{"compound": "Ir2SnB", "space_group": "P-62m", "method": "r²SCAN", "computed band gap E_g [eV]": 0.0}